Calculated properties

| crystal | symmetry | theory | formation energy [eV/atom] |
|---|---|---|---|
| monoclinic PCl₉ | C2 | r²SCAN+rVV10 | -0.56 |
| rhombohedral RbZn₂(BO₃)Br₂ | R32 | r2SCAN meta-GGA | -1.92 |